Calculated properties

compound, space group, method, calculated min. direct gap [eV]
La2SbO5, P-1, r2SCAN+rVV10, 3.40